First-principles data

SnMoO₅ (tin molybdenum oxide) (P1̄) was studied in r²SCAN+rVV10, where its formation energy equals -1.98 eV/atom. Ta3Fe6ZnGeSb (Imm2) was studied in r2SCAN meta-GGA, where its elastic shear modulus equals 96 GPa and its elastic modulus (E) equals 242 GPa. Within r2SCAN meta-GGA, Sr2CoSe4 (Pc) is found to have a magnetization M of 0.02 Bohr magnetons per atom. Within r2SCAN meta-GGA, Zr2Mn5Sn3 (R3m) is found to have a density ρ of 7.25 g/cc, a formation energy ΔE_cp relative to the most competing phases of 124 meV atom⁻¹, a crystal binding energy relative to isolated atoms of 3.89 eV/atom and an electronic DOS g(E_F) of 0.37 per eV per atom. Within r²SCAN+U+rVV10, copper metasilicate (CuSiO₃) (Pmma) (remark: not an altermagnet, but too close in energy to one to be ranked) is found to have a spin polarisation of the current along its most favourable direction of 0.00 %, a max. AM spin splitting of 0.00 eV and an average altermagnetic spin splitting of 0.000 eV. YRhGaSb₃ (yttrium rhodium gallium antimonide) (Cmce) was studied in r²SCAN+rVV10, where its calculated energy gap equals 0.00 eV. Within PBEsol+DMFT at 600 K with a fixed double counting, Fe₅Co₃Ni₂ intermetallic (R3̄m) (double counting: fixed, bands: pbesol, kelvin: 600) is found to have a magnetic-ion contribution to the states at the poorer edge of the DMFT gap (0 if there is no gap or a wide band sets it) of 0.00 % and a mean long-time local moment on iron in dynamical mean-field theory of 2.46 μB. Within r2SCAN meta-GGA, ZrPd₂ intermetallic (I4/mmm) is found to have a formation energy of -0.79 eV/atom. potassium cyanide (KCN) (Cc) was studied in r2SCAN meta-GGA, where its elastic shear modulus equals 4 GPa and its elastic modulus (E) equals 11 GPa. Within r²SCAN+rVV10, CuFeSe2 (P1) is found to have a bulk modulus K of 73 GPa. Sr₃Cu₂Tc₃O₁₀ (strontium copper technetium oxide) (P1̄) was studied in r²SCAN+U, where its density ρ equals 6.28 g/cc and its formation energy ΔE_cp relative to the most competing phases equals 72 meV atom⁻¹. GST-225 (Ge₂Sb₂Te₅) (P3m1) was studied in r²SCAN+D4, where its magnetization M equals 0.00 Bohr magnetons per atom.